Simulation summary

formula	symmetry	system	functional	result
Au2SnBi	-	slab model of the (001) surface, t_film ≈ 8 Å, surface ∥ parent {10-10}_hex	LDA (VWN)	DOS near EF (about ±0.2 eV) 0.470 states/eV per atom
Hf2NbWC4 (010)	C2/m	4.7 Å thin film	r2SCAN+SOC	DOS near EF (about ±0.2 eV) 0.410 states/eV per atom
YHfIr2	P4/mmm	-	vdW-DF2	DOS near EF (about ±0.2 eV) 0.790 states/eV per atom; mean Fermi speed 3.438 10⁵ m/s
HfNbAg (100)	P4/nmm	6.8 Å thin film	r2SCAN+SOC	DOS near EF (about ±0.2 eV) 1.023 states/eV per atom
HfVGe	P4/nmm	-	MS0	DOS near EF (about ±0.2 eV) 0.422 states/eV per atom
Zr3O2	R-3c	-	LDA	DOS near EF (about ±0.2 eV) 0.247 states/eV per atom
LaRu2Sb2	-	(101) film, about 8 Å thick (on the ordered crystal's own axes)	HSE06	DOS near EF (about ±0.2 eV) 0.556 states/eV per atom
CoCu6Al (11-20)	R-3m	4.0 Å thin film	PBEsol	DOS near EF (about ±0.2 eV) 0.728 states/eV per atom; spin polarization near the Fermi level -50.41 %; maximum site-projected spin moment 1.502 Bohr magnetons